Calculated properties

Crystal & Symmetry & System & Functional & Remark & WF shift vs. the pristine surface [eV] \\
\hline
Cu & Fm$\bar{3}$m, #225 & ruthenium as a solute on the (111) face, Ru adatom attached to the close-packed B-type step (triangular microfacet) of unreconstructed vicinal (332), terrace width 11.7 Å, one Ru per 7.6 Å of step & GGA-PBEsol & converged only to about 0.04 eV & -0.05 \\
Mo & Im-3m & solute Sn on the (110) surface, unreconstructed, with the step along [1-11], on the vicinal (5 4 -1) surface with terraces 11.5 Å wide, one Sn per 8.1 Å of step, with Sn in place of a top-layer Mo atom at the step's foot & GGA-PBEsol & converged only to about 0.04 eV & 0.01 \\
Ru & P6$_3$/mmc, #194 & C adatom on the (0001) surface, unreconstructed vicinal (01$\bar{1}$9) surface with alternating A and B steps, mean terrace width 10.5 Å, C in an hcp site at the close-packed B step (triangular microfacet), bound to 1 step-edge and 2 terrace Ru atoms, one C per 8.1 Å of step length & GGA-PBEsol & converged only to about 0.04 eV & 0.10 \\